First-principles data

zinc-blende gallium arsenide (#216), arsenic vacancies, q = +3, defect density 1×10²⁰ cm⁻³, without phonon-carrier scattering | PBEsol (partly with r2SCAN force constants) + T-matrix and Boltzmann transport (remark: the same calculation in r2SCAN missed its lab check on dopants that give free carriers; the defect's scattering is probably a little low; a lower structure may have been missed; this charge state may not be the stable one) | reduction in lattice thermal conductivity at 300 K 61 % | 300 K thermal resistivity rise due to defects 44 m K/kW
bare cubic TaN(100), distorted, O atom (bonded to C, and to Ta of the surface) of intact adsorbed HCOOH, coverage 0.65 per nm² | PBEsol ΔSCF on r2SCAN+rVV10 geometries (remark: not checked against measurements; the thin slab distorts; the surface is metastable, as it has a lower form; the slab is probably too thin, so it may be 0.4 eV off; at best metastable, as a reacted form is lower) | O 1s binding energy plus the adsorbate-free surface's work function minus the 1s binding energy of O bonded to C in gaseous HCOOH -3.66 eV
α-Al2O3 (R-3c), Br on O's site, net spin 0 μB at charge +1 and 1 μB at charge 0 | HISS (remark: one charge is never the lowest (negative U); this method missed its lab check) | ε(+/0) − Ev 8.78 eV | Ec − ε(+/0) 0.66 eV
bare Pt(111), etch step NF3(g) → F (on 1 Pt) + NF2 (on 1 Pt) (NF3 breaking its N-F bond), 1.07 nm² cell | transition-state theory on rev-vdW-DF2//r2SCAN+rVV10 (remark: not checked against measurements; its electronic state is in doubt) | log10 of the rate per empty site in s⁻¹ for gas-phase reactant at 1 Torr crossing the barrier at 25 °C 0.2 | log10 of the rate per empty site in s⁻¹ for gas-phase reactant at 1 Torr crossing the barrier at 250 °C 0.9 | log10 of the rate per empty site in s⁻¹ for gas-phase reactant at 1 Torr crossing the barrier at 600 °C 1.5 | log10(k/s⁻¹) from the adsorbed state at 25 °C 9.4